## cubic La2Y2Au3 (I2_13)
r2SCAN results
absorptive part of the interband relative permittivity at 0.5 eV: 83
absorptive part of the interband relative permittivity at 0.75 eV: 61
absorptive part of the interband relative permittivity at 1 eV: 43
absorptive part of the interband relative permittivity at 1.25 eV: 36
absorptive part of the interband relative permittivity at 1.5 eV: 28
absorptive part of the interband relative permittivity at 2 eV: 16

## monoclinic CuAgZn (C2/m)
r2SCAN results
absorptive part of the interband relative permittivity at 0.5 eV: 50
absorptive part of the interband relative permittivity at 0.75 eV: 19
absorptive part of the interband relative permittivity at 1 eV: 6.8
absorptive part of the interband relative permittivity at 1.25 eV: 3.2
absorptive part of the interband relative permittivity at 1.5 eV: 1.9
absorptive part of the interband relative permittivity at 2 eV: 1.7

## tetragonal SrCa2Zn (P4mm)
r2SCAN results
absorptive part of the interband relative permittivity at 0.5 eV: 62
absorptive part of the interband relative permittivity at 0.75 eV: 28
absorptive part of the interband relative permittivity at 1 eV: 28
absorptive part of the interband relative permittivity at 1.25 eV: 20
absorptive part of the interband relative permittivity at 1.5 eV: 11
absorptive part of the interband relative permittivity at 2 eV: 4.3

## rhombohedral PtCuAu2 (R3m)
r2SCAN results
absorptive part of the interband relative permittivity at 3 eV: 8.6
absorptive part of the interband relative permittivity at 5 eV: 5.1